First-principles data

crystal  symmetry  functional  CIELAB lightness L*  a* coordinate in CIELAB color space  CIELAB b*  C*
TaRu₃Ga₂  P4/mmm  r2SCAN  76  0.00  -2  2
SrPdIn  C2/m  r2SCAN  82  0.00  14  14
LaAu4Ge2  Cmmm  r2SCAN  79  -2  4  4
SrPd₄Ga₈  I4/mmm  r2SCAN  83  -2  1  2
BaCuF6  R-3m  r2SCAN  43  0.00  -2  2
ErMnGe  Pnma  r2SCAN  72  -1  -3  4
Sc₆CP₂Se₃  C2/m  r2SCAN  65  -4  -2  5
CaIr₃Ga₂  P6/mmm  r2SCAN  83  3  8  9
Sc₄RhCu₃  Pmmm  r2SCAN  70  6  11  12
Fr₂YbF₄  I4/mmm  r2SCAN  24  -3  -9  10
CrAl₃  Pm3̄m  r2SCAN  82  -5  1  5
SrAgGe₂  Pnma  r2SCAN  70  1  -4  4